First-principles data

Zn2VPO7 (C2/m), random alloy; DFT-HSE06; calculated band gap 4.0 eV